Simulation summary

InAl₃N₄ in No. 8, +1.5% uniaxial strain along [010] by DFT-r2SCAN → lattice constant a 11.73 Å, b-axis lattice constant 3.250 Å, cell parameter along the c axis 5.548 Å, crystallographic density D_x 4.469 g cm⁻³, mean distance to the closest neighbouring atom 1.921 Å, shortest center-to-vertex distance in the N coordination polyhedron 1.855 Å
GaAl₃O₆ in No. 146, -2.4% biaxial strain in the (0001) plane by DFT-PBE → lattice constant a 4.755 Å, cell parameter along the c axis 13.42 Å, crystallographic density D_x 4.676 g cm⁻³, mean distance to the closest neighbouring atom 1.861 Å, shortest center-to-vertex distance in the Ga coordination polyhedron 1.904 Å, distance from gallium to the furthest atom in its first coordination sphere 2.095 Å
Ca₆HfO₈ in No. 225 by DFT-PBEsol → lattice constant a 9.486 Å, crystallographic density D_x 4.256 g cm⁻³, mean distance to the closest neighbouring atom 2.240 Å
CsK₂MnF₅ in No. 127 by PBE+U → lattice constant a 7.444 Å, cell parameter along the c axis 6.529 Å
FeCdGa₄Bi₄ in No. 21, at 4.5 GPa by DFT-PBEsol → lattice constant a 6.450 Å, b-axis lattice constant 11.41 Å, cell parameter along the c axis 6.003 Å, crystallographic density D_x 9.640 g cm⁻³, mean distance to the closest neighbouring atom 2.636 Å, mean bond length between the Fe site and its 8 nearest neighbours 2.624 Å
Ti₂TaCo₆Al₃ in No. 25, +1% biaxial strain in the (001) plane by DFT-PBEsol → lattice constant a 3.386 Å, b-axis lattice constant 3.939 Å, cell parameter along the c axis 11.24 Å, crystallographic density D_x 7.879 g cm⁻³, mean distance to the closest neighbouring atom 2.468 Å, shortest center-to-vertex distance in the Ta coordination polyhedron 2.522 Å
In₂SeS in No. 6, Pm order with 50% unlike pairs by PBE+D3(BJ) → lattice constant a 6.851 Å, b-axis lattice constant 3.959 Å, cell parameter along the c axis 16.53 Å, crystallographic density D_x 5.093 g cm⁻³, mean distance to the closest neighbouring atom 2.583 Å, conventional-cell β 97.66 deg
Na2TaNbO6 in R3 by DFT-PBE → lattice constant a 5.545 Å, cell parameter along the c axis 13.83 Å, crystallographic density D_x 5.627 g cm⁻³, mean distance to the closest neighbouring atom 2.026 Å
TiSiC₂ in No. 160, -0.75% biaxial strain in the (0001) plane by DFT-PBEsol → lattice constant a 3.146 Å, cell parameter along the c axis 16.06 Å, crystallographic density D_x 3.619 g cm⁻³, mean distance to the closest neighbouring atom 1.923 Å, shortest center-to-vertex distance in the Si coordination polyhedron 1.901 Å, distance from silicon to the furthest atom in its first coordination sphere 1.907 Å
Ti₂Ga₂SnGe in No. 99, -3.6% biaxial strain in the (001) plane by DFT-PBEsol → lattice constant a 3.889 Å, cell parameter along the c axis 6.602 Å, crystallographic density D_x 7.093 g cm⁻³, mean distance to the closest neighbouring atom 2.645 Å, shortest center-to-vertex distance in the Sn coordination polyhedron 2.600 Å, distance from tin to the furthest atom in its first coordination sphere 2.872 Å
NiAs-type molybdenum mononitride in No. 194 by DFT-PBEsol → lattice constant a 2.831 Å, cell parameter along the c axis 5.646 Å, crystallographic density D_x 9.319 g cm⁻³, mean distance to the closest neighbouring atom 2.160 Å, shortest center-to-vertex distance in the N coordination polyhedron 2.160 Å, distance from nitrogen to the furthest atom in its first coordination sphere 2.160 Å [measured: MoN (hexagonal): density = 9.18 g/cm³ (theoretical (full) density)]
Ga₃AlP₂As₂ in No. 115 by DFT-PBEsol → lattice constant a 3.934 Å, cell parameter along the c axis 11.09 Å, crystallographic density D_x 4.334 g cm⁻³, mean distance to the closest neighbouring atom 2.399 Å